DFT results

Calculations on the recoil ejection of NH from the surface of β-Si3N4(0001) with 6.0 Cl and 6.0 NH per nm² (COM kick to NH along the outward normal, E_recoil = 11.86 eV, 2 N-Si bonds to slab, group's N at depth 1.88 Å from topmost atom, A_cell = 1.50 nm², T = 0 K, one run) with r2SCAN molecular dynamics yield a strongest force attracting the NH species back towards the surface of 8.58 eV/Å, a height gain of the NH at peak restoring force of 0.88 Å, a NH desorption angle, measured from the normal as it comes clear of 14 °, a lateral kinetic energy of NH as it clears the surface of 0.01 eV, an internal (rotational + vibrational) kinetic energy of the ejected NH as it comes clear of 0.04 eV and a slab kinetic energy as NH clears the surface of 2.47 eV.